Calculated properties

[rev-vdW-DF2] adsorbed SiH2I2 on iPr-dad-precovered (0.6 nm⁻²) Ni/Si-terminated NiSi(111), 1.54 nm² cell, iPr-dad: 1,4-diisopropyl-1,4-diazabutadiene (remark: an adsorbed state may be short-lived): minimum adsorbate–surface I–Si distance = 2.65 Å, shortest Si_ads–Si_surf distance = 2.38 Å, maximum I–Si bond distance in the adsorbate = 2.88 Å, maximum Si–H bond distance in the adsorbate = 1.50 Å